{"formula": "dissociation of adsorbed Ti(NH₂)I into adsorbed Ti(NH₂) and I on the N/Ti-terminated TiN(100) surface", "xc": "r2SCAN+rVV10//rev-vdW-DF2", "remark": "this method puts whole depositions too far uphill", "reaction energy with each species adsorbed separately [eV]": 1.31}
{"formula": "4H-SiC(0001), with one OH on each top Si atom", "case": "reaction O-H* + MoF6 → O-MoF5* + HF, 0.98 nm² cell", "xc": "r2SCAN+rVV10", "remark": "not checked against measurements; on the hexagonally stacked one of this polytype's two terraces", "final-state energy with products adsorbed, relative to reactants at infinite separation [eV]": -0.44, "ΔE, separated reactants → separated products [eV]": 0.03, "desorption energy E_des of the gas-phase product [eV]": 0.47}
{"formula": "bond scission of adsorbed O₃ that gives O₂* and O* on iridium (211)", "xc": "optB88-vdW//rev-vdW-DF2", "remark": "not checked against measurements; a stray imaginary mode, so a lower structure may lie near", "reaction energy with each species adsorbed separately [eV]": -2.95}
{"formula": "ZnF2(110)", "case": "ligand transfer F* + HCl → Cl* + HF, which hands Cl to a top Zn atom (originally bonded to 5 F), 1.65 nm² cell", "xc": "r2SCAN+rVV10", "remark": "not checked against measurements", "E_rxn, isolated reactants to isolated products [eV]": -0.11, "reaction energy from the separated reactants to the adsorbed products, before desorption [eV]": -0.98, "desorption energy of the product molecule [eV]": 0.88, "ΔE_rxn (separated reactants → separated products, lowest-energy surface configuration found) [eV]": -0.25}
{"formula": "clean (110) facet of Mo", "case": "reaction Al(iBu)3 → C12H26Al* + H* (by C-H scission; Al(iBu)3 = triisobutylaluminium), A = 1.54 nm² per cell", "xc": "r2SCAN+rVV10", "remark": "not checked against measurements", "energy of the adsorbed products relative to the separated reactants, with surface annealing [eV]": -3.38}
{"formula": "splitting of chemisorbed NH₂ into adsorbed NH and a hydrogen adatom on Si-terminated Mo₃Si(110)", "xc": "rev-vdW-DF2", "remark": "not checked against measurements", "reaction energy with each species adsorbed separately [eV]": 0.40}
{"formula": "reaction AlH2(acac)* → AlH(acac)* + H* on Al-terminated RuAl(100)", "case": "acac: acetylacetonate", "xc": "r2SCAN+rVV10//rev-vdW-DF2", "remark": "this method puts whole depositions too far uphill", "reaction energy with each species adsorbed separately [eV]": 0.43}
{"formula": "amorphous HfO2 with 6.7 OH per nm²", "case": "reaction MoO2Cl2 → MoO2Cl* + Cl* at a full inhibitor layer of trimethoxy(propyl)silane (bound by Si(nPr)(OMe)3 + H* → SiC5H13O2* + CH4O; 2.5 per nm²), less one molecule per cell,, 1.19 nm² cell", "xc": "ωB97M-V//r2SCAN+rVV10", "remark": "not checked against measurements; one patch of a glass that a learned potential made", "final-state energy with products adsorbed, relative to reactants at infinite separation [eV]": -1.55}
{"formula": "bond scission of adsorbed CF₂O that gives CFO* and F* on rhodium (111)", "xc": "r2SCAN+rVV10//rev-vdW-DF2", "remark": "not checked against measurements; the slab's lower magnetic state isn't used", "reaction energy with each species adsorbed separately [eV]": -0.60}
{"formula": "reaction CH3C* → CH3* + C* on Sc/Si-terminated ScSi(010) (axes c < a < b)", "xc": "r2SCAN+rVV10//rev-vdW-DF2", "remark": "not checked against measurements; the program warned about an electronic state", "reaction energy with each species adsorbed separately [eV]": 0.38}
{"formula": "Cl-passivated Si(001)-(2×1)", "case": "reaction SiH4(g) + Cl* → SiH3* + HCl(g) (exchange with a surface group; the two bonds swap partners) at a surface Ge atom next to Ge, A = 2.36 nm² per surface cell", "xc": "RPBE//r2SCAN+rVV10", "remark": "not checked against measurements; other bonds change too", "energy of reaction between isolated reactants and isolated products [eV]": 0.32, "reaction energy from separated reactants to adsorbed products, before desorption [eV]": 1.21}
{"formula": "the reaction Si3H8* → SiH3SiHSiH3* + H* on Si-terminated tetragonal MoSi2(112) precovered with 12.1 O per nm²", "case": "1.24 nm² cell", "xc": "rev-vdW-DF2", "remark": "not checked against measurements; the surface itself rearranges; the layer has a lower arrangement that the search missed; may include a further rebuilding of the surface", "reaction energy with each species adsorbed separately [eV]": -0.36}